Sr3CoNbO7 (I41cd) / r2SCAN+U / quadrupole coupling size (Nb): 55.8 MHz / highest NQR line (Nb): 9.30 MHz